{"formula": "triclinic Cl₂I₄SnZr", "sg": "P1̄, No. 2", "xc": "PBEsol", "density ρ [g/cm³]": 4.571, "nearest-neighbor distance averaged over all atoms [Å]": 2.702, "a-axis lattice constant [Å]": 6.965, "cell length b [Å]": 7.182, "c-axis length [Å]": 7.455, "mean nearest-neighbour (NN) separation for chlorine [Å]": 2.464}
{"formula": "Mg2STe", "sg": "P3m1", "case": "-3% uniaxial strain along [0001], other dimensions held", "xc": "sX-LDA", "calculated lowest direct bandgap [eV]": 2.124, "E_strain [meV/atom]": 6.113, "uniaxial stress σ (positive in tension) [GPa]": -2.599}